First-principles data

La6GaPb2 in Amm2, #38 was studied in SevenNet-l3i5 (machine-learned potential) (remark: doubtful: it relaxed to a cell whose proportions differ from the given one's by over 8%), where its B_0 equals 39 GPa.